First-principles data

* ScPdP [P-62m]: PET-OMAD-S (machine-learned potential) average volume per atom 15.4 Å^3/atom
* V9W2 [C2/m]: vdW-DF3-opt2 computed electronic band gap 0.00 eV
* HfTaB4 [P6/mmm], Hf(Ta)[0] defect, 54-atom cell, chemical potentials of the pure elements: LDA (remark: doubtful: it includes the strain energy of another functional's geometry) formation energy E_f -1.24 eV
* C3Se2Cl4 [P2_1/m], V(C)[0] defect (next to 2 C), 36-atom simulation cell: HSE06+D3(BJ) (remark: doubtful) computed largest energy gap near the Fermi level 1.158 eV
* In2Te(010) surface [C2/m], film thickness 10.9 Å: PBEsol DOS near EF (about ±0.2 eV) 0.352 states/eV per atom
* K2SiH6 (potassium hexahydridosilicate) [P-3m1]: PBEsol computed electronic band gap 1.51 eV
* SrTe3 [P-42_1m]: PET-OMat-S (machine-learned potential) softest optical mode frequency at q = 0 (negative if unstable) 31.07 cm-1
* KCl3 (potassium trichloride) [P-1], (001)-oriented surface, film thickness 7.6 Å: LDA electron affinity (EA) 4.69 eV
* La2Pd2Bi [P4/mbm], Bi(Pd)[0] defect, 30-atom cell, chemical potentials of the pure elements: PBEsol formation energy E_f 0.71 eV
* plumboselite (Pb3SeO5): LDA (remark: doubtful: it includes the strain energy of another functional's geometry) formation energy per atom -1.37 eV/atom
* CdPbHg2Zn2S6 [P1]: GLLB-SC electron effective mass 0.47 m₀
* Hf5TiN6 [P2/m], V(Hf)[0] defect (site 2 of 3), 24-atom simulation cell: rev-vdW-DF2 DOS near EF (about ±0.4 eV) 0.294 states/eV per atom
* Ti2W3N5 [P-6m2], neutral N vacancy (site 3 of 3), 40-atom cell: HSE06 DOS near EF (about ±0.4 eV) 0.241 states/eV per atom
* ZrTiPd [P4/mmm]: HSE06 computed electronic band gap 0.00 eV
* Ca2LaAg2Ge2 [R-3m]: HSE06 computed electronic band gap 0.00 eV
* Pb2O3 (lead sesquioxide), slab cut parallel to the (001) plane, approximately 9 Å thick, with Ge on the outermost Pb sites: HISS computed direct gap Eg,dir 0.763 eV
* Al2PAs [P-4m2], V(P)[0] defect, 32-atom simulation cell: mBJ total magnetization of the cell 1 μ_B, largest local magnetic moment (spin contribution) 0.036 μ_B
* TiPt4S3Se7 [Cm], Sb(Se) defect (site 5 of 7), 14.3% Sb substitution: r2SCAN DOS near EF (about ±0.4 eV) 0.211 states/eV per atom
* Cu3N [Pm-3m]: r²SCAN+D3(BJ) computed ε(lowest unoccupied) − ε(highest occupied) 0.175 eV
* alpha-cristobalite SiO2 [P41212], (001) surface, 7.0 Å film: PBEsol computed electronic band gap 3.56 eV; vs measured: bulk SiO2 (phase not stated): band gap = 9.0 eV (300 K)
* Ta6Al7 [R-3m], (10-11) surface, 13.1 Å film: HISS (remark: doubtful: it includes the strain energy of another functional's geometry) specific surface energy 2.24 J/m^2
* Hf6CoP2 [P31m], Ta(Hf) defect (14-fold site), 1 out of 18: PBEsol+DMFT highest long-lived on-site d-electron moment in the paramagnetic (PM) phase 0.103 μ_B, max. d-shell μ_inst 1.438 μ_B
* WCr4(110) surface [I4/m], film thickness 4.6 Å: PBEsol DOS near EF (about ±0.2 eV) 1.216 states/eV per atom
* Ru3Pt3Ag4Cu4 [P-1]: HSE06 average volume per atom 14.6 Å^3/atom
* Sr4LiAg3Te4F4 [I-42m]: RS-DDH computed electronic band gap 2.73 eV
* Cd3S2Te(10-10) surface [P6_3mc], film thickness 11.1 Å: HSE06 avg. NN distance rNN 2.557 Å, distance between the top and bottom atomic planes of the slab 9.801 Å, minimum distance between any two atoms 2.407 Å
* Zr2MoGe6 [C222], V(Mo)[0] defect, 36-atom simulation cell: TM DOS near EF (about ±0.4 eV) 0.372 states/eV per atom
* Pb4S3Se [P-1], As(Se) defect, 1 out of 4: HSE12s (remark: doubtful) total magnetization of the cell 0.000 μ_B, largest local magnetic moment (spin contribution) 0.000 μ_B
* BaCu2GeS4 [P3_121], V(Cu)[0] defect, 24-atom cell, chemical potentials of the pure elements: r2SCAN formation energy E_f 0.84 eV
* Sc4PAsSb2 [P2/m]: r2SCAN cell parameter a 6.852 Å, unit-cell edge length b 3.951 Å, c-axis lattice parameter 6.993 Å
* Fe2Zr3Si4(010) surface [C2/m], film thickness 7.8 Å: PBEsol computed electronic band gap 0.00 eV
* KMnSbCl6 [P312]: HLE16 largest local magnetic moment (spin contribution) 4.663 μ_B